DFT results

According to DFT (r2SCAN), La in place of Hf in the a-HfO2 stack between TiN(001) electrodes (in the a-HfO2 dielectric, 8.5 Å from the terminating plane of the electrode at interface 2, first shell of 6 O, density per area 8.6×10¹³ cm⁻²) (remark: one site in one model) has a charge state at the electrode's Fermi level of -1 e, a number of Bader electrons that the electrode gains from the defect of -0.42, a Bader charge of the La atom of 2.18 e and a length of the La atom's shortest bond, to O of 2.26 Å.